When the (001) surface of diamond cubic Si (space group Fd-3m) (6.8 Å film, hydrogen-capped) is calculated with r²SCAN, the electron affinity χ is 3.56 eV.

When a two-dimensional crystal of ordered AlTe0.5S0.5 is calculated with HSEsol (remark: doubtful), the electron affinity χ is 3.67 eV.

We ran revPBE+D3(BJ) on a two-dimensional crystal of Zn2PBr (space group R3m, no. 160) (3L) (remark: doubtful) and found that its electron affinity χ is 4.07 eV.

When a two-dimensional crystal of ordered Sn0.5Ge0.5SSe (space group Pm, no. 6) (2L) is calculated with LDA (remark: doubtful), the electron affinity χ is 6.01 eV.

We ran GGA-PBEsol on a lead sulfite(001) slab (space group Pnma, no. 62) (6.8 Å thick film) and found that its electron affinity χ is 2.69 eV.

When a KScSTe(11-20) slab (space group R3m, no. 160) (4.1 Å thick film) is calculated with GGA-PBE, the electron affinity χ is 2.89 eV.

When a PbCl2-type thorium disulfide(001) slab (12.8 Å thick film) is calculated with rSCAN, the electron affinity χ is 3.49 eV.

When a Nowotny–Juza lithium zinc phosphide(110) slab (18.3 Å thick film) is calculated with r2SCAN+D3(BJ), the electron affinity χ is 2.78 eV.

When a P2Te3(010) slab (space group Pnma, no. 62) (3.8 Å thick film) is calculated with GGA-PBE, the electron affinity χ is 3.78 eV.

We ran PBE+D3 on a Cs2AgGaF6(110) slab (space group Fm-3m, no. 225) (9.5 Å thick film) and found that its electron affinity χ is 3.72 eV.

We ran GGA-PBEsol on the (100) surface of SnSi2CGe2 (space group Imm2) (3.8 Å film) and found that its electron affinity χ is 4.16 eV.

We ran LDA on a two-dimensional crystal of arsenic triselenide and found that its electron affinity χ is 3.70 eV.

When a KSbSe2(001) slab (space group P2/c, no. 13) (12.5 Å thick film) is calculated with HSE06@PBE, the electron affinity χ is 3.48 eV.

When a NaCl-type lithium hydride(110) slab (14.1 Å thick film) is calculated with PBE+D3, the electron affinity χ is 1.31 eV.

When an ordered Hf0.5Zr0.5O2(010) slab (space group Pmmn, no. 59) (5.4 Å thick film) is calculated with HSE06@PBE, the electron affinity χ is 1.67 eV.

When an In2GaAs3(11-20) slab (space group P3m1, no. 156) (8.4 Å thick film) is calculated with HSEsol, the electron affinity χ is 3.81 eV.

We ran r²SCAN on an ordered Ga0.4In0.6As(11-20) slab (space group R3m, no. 160) (6.3 Å thick film) and found that its electron affinity χ is 4.50 eV.

We ran HSE06@PBE on a sheet of MoSSe (space group P-3m1) (2 layers) and found that its electron affinity χ is 4.24 eV.

When an InGaAlAs3(11-20) slab (space group P3m1, no. 156) (4.2 Å thick film) is calculated with HSE, the electron affinity χ is 3.32 eV.

We ran MS2 on a 3C-gallium phosphide(110) slab (7.7 Å thick film) and found that its electron affinity χ is 4.19 eV. Experiment gives it an electron affinity of 3.45 eV (single crystal, (110) face, cleaved surface, approximate preliminary value, photoemission).

When the (100) surface of monoclinic InGaO3 (space group C2/m) (19.1 Å film) is calculated with HSE06@PBE, the electron affinity χ is 4.59 eV.

When a ferroelectric orthorhombic zirconia(100) slab (13.3 Å thick film) is calculated with RPBE, the electron affinity χ is 3.26 eV. In the lab, ZrO2 (phase not stated) shows an electron affinity of 2.5 eV.

We ran GGA-PBE on a beta-TaNO(001) slab (7.7 Å thick film) and found that its electron affinity χ is 4.92 eV.

We ran LDA on a two-dimensional crystal of ordered GaSe0.5S0.5 (space group P3m1, no. 156) (1 layer thick) (remark: doubtful) and found that its electron affinity χ is 4.19 eV.